Computed values

| Crystal | Space group | Theory | Result |
|---|---|---|---|
| Ga₃AlN₂As₂ | Cm, monoclinic | DFT-LDA | density of states N(E) averaged over approximately EF ± 0.2 eV 0.068 states/eV per atom |
| ScGaO₃ | R3̄, rhombohedral | evGW0@PBEsol | calculated Eg (direct) 6.767 eV |